mBEEF gives NiFe3 (Immm, no. 71) a calculated VBM–CBM gap of 0.00 eV. DFT-HSE06 gives Na3Ba3As2Bi (P-62m, no. 189) (at 3 GPa) a calculated VBM–CBM gap of 1.36 eV. rSCAN gives B6PN3Sb2 (P3m1, no. 156) a calculated VBM–CBM gap of 0.00 eV. WC gives AlNiNbTa (F-43m, no. 216) a calculated VBM–CBM gap of 0.00 eV. In experiments on unstrained Fe (Im-3m), the band gap is 0 eV (a metal, no gap). GW (G0W0 from PBE) gives Fe (Fm-3m, no. 225) (+1% uniaxial strain along [111]) a calculated VBM–CBM gap of 0.00 eV. HSE06+D3(BJ) gives ZrNiAs (Cmcm) (+1.6% biaxial strain in the (001) plane) a calculated VBM–CBM gap of 0.00 eV. DFT-HSE06 predicts that B2 GaCo (at 5 GPa) has a calculated VBM–CBM gap of 0.00 eV. DFT-r2SCAN gives V2MoBaO8 (P-3m1, no. 164) a calculated VBM–CBM gap of 0.00 eV.